Computed values

r2SCAN with a full core hole gives an O atom (neighbours Ga at 1.86 Å (which has 4 O), Zn at 2.02 Å (4 O), Zn at 2.08 Å (4 O), Zn at 2.17 Å (4 O); 2.56 Å from the defect) at an O vacancy (charge +2; the missing O was bonded to 1 In and 2 Ga; nearest metals Ga at 2.4 Å, Zn at 2.7 Å, Ga at 2.7 Å, In at 2.8 Å and Zn at 2.8 Å) in amorphous InGaZnO4 (cooled at 3 K/ps) (1 eV broadening, energy scale calibrated to ZnO's measured peak) (remark: not checked against measurements; a learned potential made the glass) a X-ray absorption cross-section σ at O K-edge peak 1 of 3 of 1.29 Mb, an O K-edge absorption cross section at the 2nd of 3 peaks of 0.40 Mb and an oxygen K-edge X-ray absorption cross section at peak 3 of 3 of 0.43 Mb.